Calculated properties

GaHf (P-6m2), (11-20) face, 7.8 Å thick film by RPBE (remark: doubtful: it includes the strain energy of another functional's geometry) => surface energy 1.3 J/m2
ordered Sb2S1.5Te1.5 (C2/m), (010) face, 8.2 Å thick film by DFT (PBE) => ionization energy 5.2 eV
CuPt-ordered In0.5Al0.5P, (11-20) face, 6.0 Å thick film by PBE0@PBE => calculated band gap 1.9 eV; vs experiment: In0.5Al0.5P (alloy, F-43m): smallest direct gap = 2.61 eV (film, 6e+17 carriers per cm³, p-type cladding layer in laser structure, photoreflectance)
LiSi2N3 (Cmc21), (110) surface, 4.6 Å film by revTPSS (remark: doubtful: it includes the strain energy of another functional's geometry) => surface energy 1.7 J/m2
HfMg4N4 (P-43m) by DFT (PBEsol) => lattice constant a 4.885 Å
HgZnTe2 (R3m), (11-20) surface, 6.8 Å film by DFT (PBE) => electron affinity 4.1 eV
ordered Zr0.5Ti0.5N (R-3m), (10-10) face, 3.6 Å thick film by DFT (PBE) => surface energy 2.5 J/m2
InGaAsBi (R3m), (11-20) face, 11.0 Å thick film by DFT (r2SCAN) => electron affinity 4.0 eV